Computed values

Q: What does optB88-vdW on rev-vdW-DF2 geometries give for an ordered monolayer of the carboxylic acid C5H10O2 (R-COOH → RCOO* + ½ H2, R = butyl) on bare (100) surface of ZrN (remark: not checked against measurements; a small difference, which magnifies errors)?
A: The incremental reaction energy per added molecule (3.18 → 3.82 nm⁻², negative if exothermic) is -3.0 eV and the incremental reaction energy per added molecule (3.82 → 4.77 nm⁻², negative if exothermic) is -3.5 eV.

Q: What does DD-PBE0 on HSE06 geometries give for Ba on Hf's site next to Ba on Hf's site in monoclinic HfO2 (P21/c) (charge -1, spin 1/2, about C1 symmetry, nucleus: Hf with 7 O at 2.03 to 2.23 Å, 6.57 Å from the atom with the most spin) (remark: this charge is never the stable one)?
A: The atomic spin population (Voronoi partitioning) is 0.000 electrons.

Q: What does r2SCAN+rVV10 give for the band of the Si-H stretch of SiH bonded to three Si (2 modes per cell) at the reacting site after the step Ga(CH3)3(g) → Ga(CH3)2* + CH3* (at two bonded surface atoms (bare Si and bare Si)) on otherwise H-terminated Si(110) (supercell cross-section 1.3 nm²) (remark: the product may have lower forms)?
A: The harmonic freq. (intensity-weighted avg.) is 2123 1/cm, the ν_anh (Morse estimate) is 2043 1/cm and the ω_harm (D in place of H) is 1526 1/cm.

Task: estimate the HSE06 (partly with r2SCAN force constants) + T-matrix and Boltzmann transport result for Hf on the Ga site (Hf_{Ga}) in cubic gallium arsenide (neutral charge state with 1 unpaired electron) (remark: the same calculation in r2SCAN missed its lab check; leaves out scattering by the defect's spin or reorientation; from a small supercell, whose images affect the defect strongly; the force constants are rough).
Answer: n_defect for a 10% reduction in κL at room temperature 4.6e+18 per cm³ and n_defect for a 50% reduction in κL at room temperature 9.2e+19 per cm³